* hydroxylated α-Al<sub>2</sub>O<sub>3</sub>(0001) slab carrying 15.3 bridging OH groups per square nanometer of surface, Nb atom (bonded to 5 Cl, and to O of the surface) of intact adsorbed NbCl5, at a coverage of 0.73/nm²: r²SCAN ΔSCF on r²SCAN+rVV10 geometries (remark: not checked against measurements; a bond of the surface opens; less sure, as electrons probably drifted into a level that the hole pulls down; less sure for a transition metal in a compound) shift in Nb 3d5/2 core ionisation energy relative to niobium attached to 5 Cl in NbCl<sub>5</sub> gas -2.59 eV, Nb 3d5/2 final-state shift (screening part only) vs. Nb bonded to 5 Cl in NbCl<sub>5</sub>(g) -1.26 eV